Computed values

Compound; Space group; Functional; Result
Ba6SiN2Te; P-6m2, no. 187; MACE-MPA-0 (machine-learned potential); "elastic stiffness c11 52.50 GPa; elastic stiffness c12 20.98 GPa; elastic stiffness c13 7.11 GPa; elastic stiffness c33 51.58 GPa; elastic stiffness c44 -28.70 GPa"
intermetallic CoNiCuGa; F-43m, no. 216; MACE-MPA-0 (machine-learned potential); "elastic stiffness c11 155.7 GPa; elastic stiffness c12 161.6 GPa; elastic stiffness c44 108.6 GPa"